First-principles data

DD-PBE0 on HSE06 geometries run on alpha-quartz silicon dioxide (P3₂21), Au interstitial (Auᵢ), charge 0, spin 1/2, about C1 symmetry, nucleus: Au with 4 O at 2.33 to 2.65 Å and 1 Si at 2.42 Å, part of the defect and with the most spin (remark: transition-metal guests' couplings missed their lab check; this charge is never the stable one) finished: isotropic HFCC of gold-197 = 2294 MHz, dipolar part T of the ¹⁹⁷Au hyperfine coupling (A∥ = a_iso + 2T) = 2.57 MHz
HSE run on monoclinic HfO2 (P21/c), Au on Hf's site, charge +2, spin 1/2, about C1 symmetry, nucleus: Au with 6 O at 1.96 to 2.07 Å, part of the defect, 2.86 Å from the atom with the most spin (remark: transition-metal guests' couplings missed their lab check) finished: isotropic HFCC of gold-197 = -3.27 MHz, dipolar part T of the ¹⁹⁷Au hyperfine coupling (A∥ = a_iso + 2T) = 0.11 MHz
PBEsol on HSE06 geometries run on silicon-I, substitutional Au impurity (Au(Si)), charge +1, spin 1, about Cs symmetry, nucleus: Au with 4 Si at 2.44 to 2.47 Å, part of the defect and with the most spin (remark: transition-metal guests' couplings missed their lab check; the ground state is unsure; the orbital term is left out, and may be large) finished: isotropic HFCC of gold-197 = -14.9 MHz, dipolar part T of the ¹⁹⁷Au hyperfine coupling (A∥ = a_iso + 2T) = -6.75 MHz
PBEsol on HSE06 geometries run on wurtzite ZnO (P63mc), Au on Zn's site, charge +2, spin 1/2, about Cs symmetry, nucleus: Au with 5 O at 2.01 to 2.31 Å, part of the defect, 2.31 Å from the atom with the most spin (remark: transition-metal guests' couplings missed their lab check; the orbital term is left out, and may be large) finished: isotropic HFCC of gold-197 = 15.3 MHz, dipolar part T of the ¹⁹⁷Au hyperfine coupling (A∥ = a_iso + 2T) = 7.02 MHz
PBEsol on HSE06 geometries run on IGZO (P2/m), Au atom occupying a Ga lattice site (Au(Ga)), Ga and Zn ordered in rows, charge +1, spin 1/2, about Cs symmetry, nucleus: Au with 5 O at 1.98 to 2.24 Å, part of the defect, 2.24 Å from the atom with the most spin (remark: transition-metal guests' couplings missed their lab check; the orbital term is left out, and may be large) finished: isotropic HFCC of gold-197 = 33.1 MHz, dipolar part T of the ¹⁹⁷Au hyperfine coupling (A∥ = a_iso + 2T) = 11.6 MHz